Computed values

With r²SCAN, we obtain for Ca4FeN4 (space group Ibca) a n(Fe 3d) per atom summed over filled states of 6.2, a mean energy of the filled iron 3d states measured from the valence band edge of -3.36 eV, a n(N 2p) per atom summed over filled states of 4.6 and a mean energy of the filled nitrogen 2p states measured from the valence band edge of -2.45 eV.
With r²SCAN, we obtain for Mg2TiGa (space group P4/mmm) a n(Ti 3d) per atom summed over filled states of 3.2, a barycentre of the filled part of the Ti 3d band referenced to the Fermi energy of -1.26 eV, a n(Ga 4s) per atom summed over filled states of 1.5, a barycentre of the filled part of the Ga 4s band referenced to the Fermi energy of -6.50 eV, a n(Ga 4p) per atom summed over filled states of 3.3 and a barycentre of the filled part of the Ga 4p band referenced to the Fermi energy of -2.49 eV.
With r²SCAN, we obtain for Sc4SnGeC (space group Cmcm) a n(Ge 4s) per atom summed over filled states of 1.5, a barycentre of the filled part of the Ge 4s band referenced to the Fermi energy of -8.41 eV, a n(Ge 4p) per atom summed over filled states of 3.5, a barycentre of the filled part of the Ge 4p band referenced to the Fermi energy of -2.12 eV, a n(C 2p) per atom summed over filled states of 3.5 and a barycentre of the filled part of the C 2p band referenced to the Fermi energy of -2.95 eV.
With r2SCAN+rVV10, we obtain for Rb3VTe3Se (space group R3m, no. 160) a n(Rb 4p) per atom summed over filled states of 6.0, a mean energy of the filled rubidium 4p states measured from the valence band edge of -11.04 eV, a n(V 3d) per atom summed over filled states of 3.7, a mean energy of the filled vanadium 3d states measured from the valence band edge of -1.88 eV, a n(Te 5s) per atom summed over filled states of 1.8 and a mean energy of the filled tellurium 5s states measured from the valence band edge of -9.87 eV.
Calculations on Mg9Fe3Al8Si12O48 (space group P1, no. 1) with r2SCAN+U yield a n(Fe 3d) per atom summed over filled states of 6.2, a mean energy of the filled iron 3d states measured from the valence band edge of -3.22 eV, a n(Al 3p) per atom summed over filled states of 0.7, a mean energy of the filled aluminum 3p states measured from the valence band edge of -6.08 eV, a n(Si 3p) per atom summed over filled states of 0.9 and a mean energy of the filled silicon 3p states measured from the valence band edge of -5.90 eV.
With r²SCAN, we obtain for Tl2HgNp3O12 (space group C2/m, no. 12) a n(Tl 6s) per atom summed over filled states of 1.9, a mean energy of the filled thallium 6s states measured from the valence band edge of -3.18 eV, a n(Tl 6p) per atom summed over filled states of 0.4, a mean energy of the filled thallium 6p states measured from the valence band edge of -2.90 eV, a n(Hg 5d) per atom summed over filled states of 9.7 and a mean energy of the filled mercury 5d states measured from the valence band edge of -5.60 eV.
With r²SCAN, we obtain for YCoP (space group P63/mmc, no. 194) a n(Y 4d) per atom summed over filled states of 2.1, a barycentre of the filled part of the Y 4d band referenced to the Fermi energy of -2.73 eV, a n(Co 3d) per atom summed over filled states of 8.0, a barycentre of the filled part of the Co 3d band referenced to the Fermi energy of -1.67 eV, a n(P 3p) per atom summed over filled states of 3.9 and a barycentre of the filled part of the P 3p band referenced to the Fermi energy of -4.09 eV.
Calculations on YCo2As2 (space group P4/nmm, no. 129) with r²SCAN yield a n(Y 4d) per atom summed over filled states of 2.2, a n(Co 3d) per atom summed over filled states of 8.0, a barycentre of the filled part of the Co 3d band referenced to the Fermi energy of -1.81 eV, a n(As 4s) per atom summed over filled states of 1.5, a barycentre of the filled part of the As 4s band referenced to the Fermi energy of -12.15 eV and a n(As 4p) per atom summed over filled states of 3.7.
With r²SCAN, we obtain for Lu3Cu4Si4 (space group Immm) a n(Si 3p) per atom summed over filled states of 3.2 and a barycentre of the filled part of the Si 3p band referenced to the Fermi energy of -3.27 eV.
Calculations on Y2GaSn (space group P21/m, no. 11) with r²SCAN yield a n(Y 4d) per atom summed over filled states of 2.0, a barycentre of the filled part of the Y 4d band referenced to the Fermi energy of -1.70 eV, a n(Ga 4s) per atom summed over filled states of 1.2, a barycentre of the filled part of the Ga 4s band referenced to the Fermi energy of -6.23 eV, a n(Ga 4p) per atom summed over filled states of 2.4 and a barycentre of the filled part of the Ga 4p band referenced to the Fermi energy of -2.03 eV.
With r2SCAN+rVV10, we obtain for C2H8BrN (space group C2/c) a n(Br 4p) per atom summed over filled states of 5.7 and a mean energy of the filled bromine 4p states measured from the valence band edge of -0.45 eV.
With r2SCAN+U, we obtain for KPu2I6 (space group P-31m, no. 162) a n(K 3p) per atom summed over filled states of 6.0, a mean energy of the filled potassium 3p states measured from the valence band edge of -15.19 eV, a n(Pu 6d) per atom summed over filled states of 1.7, a n(Pu 5f) per atom summed over filled states of 5.6, a mean energy of the filled plutonium 5f states measured from the valence band edge of -1.30 eV and a n(I 5p) per atom summed over filled states of 5.3.